DFT results

Compound; Case; Method; Remark; Result
near-interface V_N–H defect in the Al2O3/GaN(0001) stack; 6.2 Å into the GaN from interface 2, the N face, (000-1), of GaN against Al2O3; HSE06; "one site in one model; shallow levels aren't counted; the passivant doesn't stay bonded at the defect"; "stable charge with the Fermi level at the VBM of GaN 2 e; stable charge with the Fermi level at the CBM of GaN 0.00 e"
a Ga vacancy near the interface of SiO2 on the polar faces of GaN; 6.0 Å into the GaN from interface 1, the Ga face, (0001), of GaN against SiO2, at a site bonded to 4 N; HISS; "one site in one model; shallow levels aren't counted; the defect moves or rebonds away from this site"; "stable charge with the Fermi level at the VBM of GaN 4 e; stable charge with the Fermi level at the CBM of GaN -3 e"
V_N near the Si3N4/GaN interface on the polar faces of GaN; 3.7 Å into the amorphous Si3N4 from interface 1, the Ga face, (0001), of GaN against Si3N4, at a site bonded to 3 Si; HSE06; "one site in one model; shallow levels aren't counted; a nearby site is lower; a lower state of another sort isn't counted; the defect moves or rebonds away from this site; includes a wider rearrangement of the stack; probably a metastable form"; stable charge with the Fermi level at the VBM of GaN 3 e
near-interface V_N–F defect in the Al2SiO5/GaN(0001) stack; 0.8 Å into the GaN from interface 2, the N face, (000-1), of GaN against Al2SiO5; TASK; "one site in one model; shallow levels aren't counted; includes a wider rearrangement of the stack; its depth differs with its charge"; "stable charge with the Fermi level at the VBM of GaN 2 e; stable charge with the Fermi level at the CBM of GaN 0.00 e"
an N vacancy near the interface of pseudomorphic Al0.5Ga0.5N on GaN(0001); 3.5 Å into the Al0.5Ga0.5N from interface 1, the Ga face, (0001), of GaN against Al0.5Ga0.5N, at a site bonded to 2 Al + 2 Ga; r2SCAN; "one site in one model; shallow levels aren't counted"; "stable charge with the Fermi level at the VBM of GaN 3 e; stable charge with the Fermi level at the CBM of GaN 1 e"